Computed values

According to r2SCAN+U+rVV10, MnP5O15 [No. 11] has a Bader partial charge averaged over Mn sites of 2.15 e, a Bader partial charge averaged over P sites of 3.87 e and a Bader partial charge averaged over O sites of -1.43 e.
According to r²SCAN, YAu2ZnAl2 [No. 164] has an interband imaginary permittivity ε″ at 3 eV of 18 and an interband imaginary permittivity ε″ at 5 eV of 7.8.
At the r²SCAN level, Zr5Fe4Zn [No. 123] shows an enthalpy of formation of -0.1 eV atom⁻¹.
According to r2SCAN + spin-orbit coupling, Ca2CeCl8 [No. 12] has a spin-orbit-induced spin splitting in the valence band of 0.00 meV, a spin-splitting parameter α of the valence band of 0.00 eV Å, a magnitude of the conduction-band spin splitting of 0.00 meV and a conduction-band spin-splitting constant α of 0.00 eV Å.
According to r2SCAN shifted to the HSE06 gap, LiYb(CN2)2 [Pbcn] has a lowest photon energy with direct absorption coefficient α_dir ≥ 1 μm⁻¹ of 3.23 eV, a calculated absorption edge offset above Eg of 0.26 eV, a lowest photon energy with direct absorption coefficient α_dir ≥ 10 μm⁻¹ of 3.32 eV, an α at 589 nm (direct transitions only) of 0.00 per μm and an ideal solar cell efficiency for a 0.5 μm thick absorber with direct absorption only of 3.3 %.
At the r²SCAN level, PdSe2 [No. 12] shows an ε′(633 nm) of -1.8 and an imaginary dielectric function ε2(633 nm) of 18.
According to r²SCAN, Sc5Ni2Ir [No. 140] has a density of states at the Fermi level with spin-orbit coupling of 0.89 per eV per atom and a SOC-corrected cohesive energy of 5.01 eV atom⁻¹.
At the r²SCAN level, SrCdGa3 [I-4m2] shows a volume-normalized absorption cross section of a small nanosphere in water (400–700 nm) of 12 μm²/μm³ and a volume-normalized absorption cross section of a small nanosphere in water (700–1350 nm) of 5.7 μm²/μm³.
According to r²SCAN, TiNiRhGe [No. 119] has a shear modulus of 60.0 GPa, a Young's modulus E of 164 GPa, a ν of 0.36, a density ρ of 8.74 g/cm3, a bulk modulus B of 200 GPa and a universal anisotropy index A^U of 0.67.
According to r²SCAN, Ra2ReF8 [No. 12] has a volume per atom of 20 Å³ per atom.
According to r2SCAN+rVV10, Rb2CdP2Se6 [No. 14] has a me* along b of 0.57 m0, an electron effective mass me* at 11° from a of 1.1 m0 and an electron effective mass at 11° from c* of 1.2 m0.
According to r²SCAN, Cu6GaO8 [No. 225] has a shear modulus of 27.1 GPa, a Young's modulus E of 76.8 GPa, a ν of 0.42, a density ρ of 5.26 g/cm3, a bulk modulus B of 156 GPa and a universal anisotropy index A^U of 1.1.
According to r²SCAN, Ti3O [No. 149] has a bare plasma frequency ωpl of 1.50 eV, a root mean square (RMS) electron velocity on the Fermi surface of 1.44 ×10⁵ m/s, a ρ0 × λ of 36.3 ×10⁻¹⁶ Ω m², a lowest Drude plasma frequency of 1.23 eV, a highest plasma frequency ωp in any direction of 1.94 eV and a product of bulk resistivity and mean free path (ρ0λ) along the optimal axis of 26.2 ×10⁻¹⁶ Ω m².
At the r2SCAN+rVV10 level, ScPTe [Pmmn] shows a density ρ of 5.00 g/cm3.
According to r2SCAN shifted to the HSE06 gap, YSeF [No. 129] has a n(0) of 2.48, an ion-clamped dielectric constant of 6.15, a n at 589 nm of 2.68, a Δn (long-wavelength limit) of 0.223, a birefringence at 589 nm of 0.348 and a lowest photon energy with direct absorption coefficient α_dir ≥ 1 μm⁻¹ of 2.22 eV.
According to r²SCAN, Pd2Ag4Au5 [No. 12] has a R(450 nm) of 53 %, a R(550 nm) of 60 %, a R(633 nm) of 67 % and a R(650 nm) of 68 %.
According to r²SCAN, Rh2GaP [No. 14] has a bare plasma frequency ωpl of 3.67 eV, a root mean square (RMS) electron velocity on the Fermi surface of 4.72 ×10⁵ m/s, a ρ0 × λ of 18.3 ×10⁻¹⁶ Ω m², a lowest Drude plasma frequency of 2.59 eV, a highest plasma frequency ωp in any direction of 5.07 eV and a product of bulk resistivity and mean free path (ρ0λ) along the optimal axis of 10.3 ×10⁻¹⁶ Ω m².
At the r²SCAN level, Nb2Rh2InSb [I-42d] shows an electron effective mass of 0.32 m0.
At the r²SCAN level, SrAg6Sn6 [No. 71] shows an unscreened plasma energy of the conduction electrons of 4.84 eV, a minimum Drude plasma frequency over polarization directions of 4.40 eV, a lowest plasmon frequency of 11.63 eV, a plasmonic quality factor −ε1/ε2 at 633 nm of 0.48, a solar absorptivity of the opaque material of 29 % and a daylight transmittance of a 10 nm film of 17 %.
According to HSE06, MgMnCrS4 [No. 15] has a calculated bandgap of 0.8 eV.
According to r²SCAN, Zr2NbB6 [P6/mmm] has an interband imaginary permittivity ε″ at 0.5 eV of 32, an interband imaginary permittivity ε″ at 0.75 eV of 28, an interband imaginary permittivity ε″ at 1 eV of 21, an interband imaginary permittivity ε″ at 1.25 eV of 18, an interband imaginary permittivity ε″ at 1.5 eV of 13 and an interband imaginary permittivity ε″ at 2 eV of 15.
According to r2SCAN+rVV10 shifted to the HSE06 gap, (NS2)(AsF6) [No. 12] has a n (λ = 589 nm, E at 25° to c) of 1.53, a real part of the refractive index for E ∥ b at 589 nm of 1.54 and a n (λ = 589 nm, E at 26° to a) of 2.91.
According to r²SCAN, La6PdAg [No. 139] has an interband imaginary permittivity ε″ at 3 eV of 8.9 and an interband imaginary permittivity ε″ at 5 eV of 4.9.
At the r2SCAN shifted to the HSE06 gap level, Ba2SmRuO6 [No. 225] (remark: 4f levels left out) shows a n(0) of 2.25, an ion-clamped dielectric constant of 5.06, a n at 589 nm of 2.39, a lowest photon energy with direct absorption coefficient α_dir ≥ 1 μm⁻¹ of 2.96 eV, a calculated absorption edge offset above Eg of 0.73 eV and a lowest photon energy with direct absorption coefficient α_dir ≥ 10 μm⁻¹ of 3.05 eV.